With BEEF-vdW, we obtain for CoNiCu$_2$ (space group C2/m) a density of states within about 0.4 eV of the Fermi level of 1.068 states/eV per atom, a spin polarisation near the Fermi level of -66.14 % and a largest spin moment on one atom of 1.670 μB.
Calculations on Nb substituting for Sc (site 2 of 3) in Sc5Ir6Sn (space group C2/m) (1 in 10) with DFT-HSE06 yield a density of states within about 0.4 eV of the Fermi level of 0.211 states/eV per atom.
With DFT-PBEsol, we obtain for Cr$_8$Sn (space group I4/mmm) a density of states within about 0.4 eV of the Fermi level of 0.784 states/eV per atom.
With WC, we obtain for IrCoRhAl$_4$ (space group Amm2) a density of states within about 0.4 eV of the Fermi level of 0.422 states/eV per atom.
With HISS, we obtain for a nickel substitutional on rhodium (next to 6 Al and 3 U) in URhAl (space group P$\bar{6}$2m) (1 of 9 replaced) a density of states within about 0.4 eV of the Fermi level of 0.422 states/eV per atom, a spin polarisation near the Fermi level of 0.51 %, a net spin moment of the cell of 20.26 μB and a largest spin moment on one atom of 1.984 μB.
With rVV10, we obtain for Br substituting for Te (site 5 of 10) in Ta4WTe10 (space group Cm) (1 in 30) a density of states within about 0.4 eV of the Fermi level of 0.621 states/eV per atom.
With BEEF-vdW, we obtain for Al4NAs3 (space group C2) a density of states within about 0.4 eV of the Fermi level of 0.139 states/eV per atom.
Calculations on TiFe$_3$C (space group Pm$\bar{3}$m) with DFT-r2SCAN yield a density of states within about 0.4 eV of the Fermi level of 0.542 states/eV per atom.
With DFT-PBEsol, we obtain for Ga substituting for Si in ScZr4TiSi4 (space group P4/m) (1 in 16) a density of states within about 0.4 eV of the Fermi level of 0.841 states/eV per atom.
With vdW-DF-cx, we obtain for a neutral iridium vacancy (next to 12 Ir) in ZrIr$_7$ (space group Fm$\bar{3}$m) (simulation box of 32 atoms) a density of states within about 0.4 eV of the Fermi level of 0.759 states/eV per atom.
Calculations on an antimony substitutional on silicon (site 5 of 7) in GeSi$_{15}$ (space group R3) (1 of 30 replaced) with DFT-HSE06 yield a density of states within about 0.4 eV of the Fermi level of 0.162 states/eV per atom.
With DFT-r2SCAN, we obtain for YPdGa$_2$ (space group Cmcm) a density of states within about 0.4 eV of the Fermi level of 0.389 states/eV per atom.
With r2SCAN+D3(BJ)-ATM, we obtain for NbRuGe (space group P-6m2) a density of states within about 0.4 eV of the Fermi level of 0.500 states/eV per atom.
Calculations on Cr3Si-type Nb$_3$Pt with DFT-r2SCAN yield a density of states within about 0.4 eV of the Fermi level of 1.064 states/eV per atom.
Calculations on a tin substitutional on silicon (site 3 of 3) in Y$_2$Ir$_3$PtSi$_4$ (space group C222) (1 of 12 replaced) with TM yield a density of states within about 0.4 eV of the Fermi level of 0.464 states/eV per atom.
Calculations on As substituting for Mn in MnCo2Ge (space group Fm-3m) (1 in 8) with DFT-r2SCAN yield a density of states within about 0.4 eV of the Fermi level of 0.320 states/eV per atom, a spin polarisation near the Fermi level of 59.40 %, a net spin moment of the cell of 38.18 μB and a largest spin moment on one atom of 3.341 μB.
Calculations on a neutral zirconium vacancy (next to 12 Zr) in Zr$_6$AuAg (space group I4/mmm) (simulation box of 32 atoms) with DFT-HSE06 yield a density of states within about 0.4 eV of the Fermi level of 0.778 states/eV per atom.
Calculations on an aluminum substitutional on germanium in Sc$_4$Ge$_2$Sb (space group I$\bar{4}$2d) (1 of 8 replaced) with SOGGA yield a density of states within about 0.4 eV of the Fermi level of 0.743 states/eV per atom.
With DFT-PBEsol, we obtain for neutral antisite indium on the palladium sublattice (site 1 of 3) in Mg$_4$Pd$_3$In (space group P4/mmm) (simulation box of 32 atoms) a density of states within about 0.4 eV of the Fermi level of 0.322 states/eV per atom.
Calculations on Hf substituting for Zr (site 2 of 3) in Zr3TiSb2As2 (space group P3m1) (1 in 12) with r2SCAN+SOC yield a density of states within about 0.4 eV of the Fermi level of 0.365 states/eV per atom.
With OFR2, we obtain for Zr$_3$TiWSi$_3$ (space group P$\bar{6}$c2) a density of states within about 0.4 eV of the Fermi level of 0.599 states/eV per atom.
Calculations on neutral antisite zinc on the aluminum sublattice in Mg$_3$ZnAl$_3$Ge$_2$ (space group P31m) (simulation box of 27 atoms) with DFT-PBEsol yield a density of states within about 0.4 eV of the Fermi level of 0.283 states/eV per atom.
With DFT-HSE06, we obtain for an indium substitutional on germanium in Cu$_2$GeS$_3$ (space group Imm2) (1 of 5 replaced) a density of states within about 0.4 eV of the Fermi level of 0.158 states/eV per atom.
Calculations on TaRh$_2$Ga (space group P4/mmm) with DFT-HSE06 yield a density of states within about 0.4 eV of the Fermi level of 0.385 states/eV per atom.